First-principles data

Task: estimate the r2SCAN+rVV10 result for an isolated slab with 3 metal-atom layers built from bulk P21/c HfO2 in the (-111) orientation (4 O replaced by 2 F apiece on each surface per 44 Å² cell) (remark: not checked against measurements).
Answer: mean surface M–(μ_3-O) bond distance 2.06 Å, mean Bader charge q_B of μ_3-O at the surface -1.25 e, mean surface M–(μ_4-O) bond distance 2.18 Å and mean Bader charge q_B of μ_4-O at the surface -1.31 e

Q: What does r2SCAN+rVV10 give for a free-standing (-111) film of 5 cation layers cut from monoclinic (P21/c) ZrO2 (with 4 HF taken up on each face per 44 Å² cell) (remark: not checked against measurements)?
A: The mean surface M–(μ_3-O) bond distance is 2.09 Å, the mean Bader charge q_B of μ_3-O at the surface is -1.29 e, the mean surface M–(μ_4-O) bond distance is 2.22 Å, the mean Bader charge q_B of μ_4-O at the surface is -1.35 e, the mean H2O–cation bond distance for surface H2O with 1 cation neighbour is 2.34 Å and the average Bader charge of surface H2O bonded to 1 cation is 0.04 e.

Q: What does r2SCAN+rVV10 give for a free-standing (110) film of 8 cation layers cut from monoclinic (P21/c) Hf0.5Zr0.5O2 (Hf and Zr in alternate planes, with 2 × (O replaced by 2 F) on each face per 38 Å² cell) (remark: not checked against measurements)?
A: The mean d(M–O_3c) on the higher-E_vac face is 2.08 Å and the mean Bader charge on O atoms coordinated to 3 cations on the higher-vacuum-level face is -1.30 e.